First-principles data

Q: What does mBJ give for tetragonal KAcSn2Se4 (space group I4/mmm)?
A: The average electron effective mass is 0.15 m₀.

Task: estimate the r2SCAN result for anti-Ruddlesden–Popper Ca4As2O (space group I4/mmm).
Answer: atomic volume 22.6 A^3/atom

Task: estimate the PBEsol result for L12 PdCu3 (space group Pm-3m) (under 3 GPa pressure) (remark: without LO-TO splitting).
Answer: top zone-centre optical mode 259 cm^-1

Task: estimate the PET-MAD-S 1.6+D3(BJ) (machine-learned potential) result for TePI (space group P3m1).
Answer: frequency of the lowest Γ-point optical mode (negative values denote imaginary frequencies) 70.02 cm^-1

Experiment gives La2O3 (P-3m1) a formation enthalpy of -428.7 kcal/mol (hexagonal, 298.15 K).
Task: estimate the r2SCAN result for A-lanthanum oxide.
Answer: E_f -3.69 eV per atom

Task: estimate the r2SCAN result for rhombohedral ordered Hg0.2Zn0.8S0.2Te0.8 (space group R3m) (remark: doubtful: the gap is so narrow that the bands may be inverted).
Answer: average electron effective mass 0.07 m₀

Q: What does r2SCAN give for tetragonal ordered K0.5Na1.5Te (space group P-4m2) (fixed KNa3Se2 cell)?
A: The mean nearest-neighbour distance is 3.020 Å and the mean distance d_avg of the 8 nearest atoms from the Te site is 3.048 Å.

Q: What does LDA (VWN) give for monoclinic PoSe2 (space group C2/m) (remark: doubtful)?
A: The harmonic mean of the directional hole effective masses is 0.209 m₀.

Q: What does MACE-MPA-0 (machine-learned potential) give for rhombohedral Na2SnTeO6 (space group R3) (+2% strain along [0001], no Poisson relaxation)?
A: The strain energy is 1.350 meV atom⁻¹ and the applied uniaxial stress (σ > 0 for tension) is 1.533 GPa.

Q: What does r2SCAN give for trigonal RbCdSbBr6 (space group P312)?
A: The E_f is -1.23 eV per atom.

Q: What does LDA give for tetragonal ordered Ba5In0.5Ga0.5 (space group I4/mmm) (remark: doubtful: it includes the strain energy of another functional's geometry)?
A: The E_mix (ref. Ba5Ga and Ba5In, both P4/mmm) is 4.425 meV atom⁻¹.

Q: What does r2SCAN give for orthorhombic K2NaSbS2Se2 (space group Fmm2)?
A: The E_f is -1.02 eV per atom.

Task: estimate the PBEsol result for cubic Gd3ScO (space group Pm-3m) (+1.2% (001) biaxial strain) (remark: not the ground state).
Answer: atomic volume 22.8 A^3/atom

Task: estimate the SevenNet-l3i5 (machine-learned potential) result for rhombohedral SrMgGa2 (space group R3m) (remark: without LO-TO splitting).
Answer: top zone-centre optical mode 182 cm^-1

Task: estimate the PET-MAD-S 1.6 (machine-learned potential) result for trigonal BeZn5Se6 (space group P3m1).
Answer: GH 31.35 GPa, isotropic Young's modulus in the Voigt–Reuss–Hill (VRH) scheme 80.53 GPa, elastic constant C11 104.5 GPa, elastic constant C12 44.03 GPa, elastic constant C13 33.27 GPa and elastic constant C33 130.8 GPa

Task: estimate the r2SCAN result for tetragonal Ni2Ag2Zn (space group I4/mmm).
Answer: atomic volume 13.6 A^3/atom